Task: estimate the PBEsol result for the point defect Vac(Si)⁰ (site 3 of 5) in ordered Ge0.25Si0.75 (R3) (24-atom host supercell) (remark: doubtful: the moment doesn't fit the electron count, so bands are partly filled on this k-mesh).
Answer: net spin moment of the cell 0.689 μB and largest spin moment on one atom 0.112 μB

Task: estimate the LDA result for MoN2Ta (P-3m1) (remark: doubtful: it includes the strain energy of another functional's geometry).
Answer: formation energy -1.32 eV per atom

Task: estimate the rev-vdW-DF2 result for the point defect Vac(Pt)⁰ in PtSe4Ti (P-3m1) (24-atom cell, chemical potentials of the pure elements) (remark: doubtful: it includes the strain energy of another functional's geometry).
Answer: formation energy 2.98 eV

Task: estimate the optB88-vdW result for MnP-type nickel monosilicide.
Answer: density of states within about 0.2 eV of the Fermi level 0.255 states/eV per atom

Q: What does PBEsol give for the (001) surface of TaNiB2 (Pnma) (8.1 Å film)?
A: The density of states within about 0.2 eV of the Fermi level is 0.539 states/eV per atom.

Q: What does PET-MAD-S 1.6 (machine-learned potential) give for ordered Sc0.5In0.25Ga0.25N (P21/m)?
A: The volume is 11.2 Å³ per atom.

Task: estimate the WC result for LaNiSi2(0 0 1) surface (Cmcm) (thickness t = 8.2 Å).
Answer: density of states within about 0.2 eV of the Fermi level 0.621 states/eV per atom

Q: What does SevenNet-l3i5 (machine-learned potential) give for CoIn2N2Ti5 (I4/mmm) (remark: not the ground state)?
A: The shear modulus (Hill average) is 48.97 GPa, the Young's modulus (Hill average) is 131.5 GPa, the highest zone-centre vibration of the computed cell is 491.3 cm⁻¹, the Poisson's ratio (Hill average) is 0.343, the longitudinal speed of sound in a polycrystal is 5.626 km/s and the transverse speed of sound in a polycrystal is 2.749 km/s.

Task: estimate the PBE result for the (101) surface of ThCr2Si2-type LaCo2P2 (I4/mmm) (3.5 Å film) (remark: doubtful: it includes the strain energy of another functional's geometry).
Answer: surface energy 1.48 J/m²

Q: What does LDA give for CuNi(0 0 1) surface (C2/m) (thickness t = 16.8 Å)?
A: The mean distance to the nearest neighbour is 2.409 Å, the distance between the film's outermost nuclei is 15.59 Å and the shortest distance between two atoms is 2.385 Å.

Task: estimate the HSE06 result for the point defect Vac(Au)⁰ in AuRbSe (Cmcm) (biaxially strained by +1.5% in the (001) plane, cell of 24 atoms).
Answer: theoretical widest gap near the Fermi level 2.475 eV, theoretical gap between filled and empty levels 0.000 eV, net spin moment of the cell 0.985 μB and largest spin moment on one atom 0.122 μB

Q: What does PBEsol give for the (1 1 0) surface of beta-brass (CuZn) (Pm-3m) (thickness t = 12.4 Å)?
A: The work function is 4.75 eV.

Task: estimate the PBEsol result for GaAl4P3As2 (R3m).
Answer: hole mass (harmonic mean over directions) 0.264 m_e, shear modulus (Hill average) 44.09 GPa, Young's modulus (Hill average) 111.8 GPa, elastic constant C11 148.3 GPa and elastic constant C12 51.64 GPa

Q: What does PBEsol give for the point defect N(O) (next to 2 Sb) in O5SbTa (Pm) (on 1 of 20 sublattice sites)?
A: The substitution energy is 4.55 eV.

Task: estimate the PBE+D3(BJ) result for a 2D form of epsilon-indium monoselenide (P-6m2) (1 layer thick).
Answer: electron effective mass 0.18 electron masses

Q: What does PBE give for the point defect Ge(B) in calcite-type lutetium borate (on 1 of 6 sublattice sites) (remark: doubtful)?
A: The largest spin moment on one atom is 0.337 μB.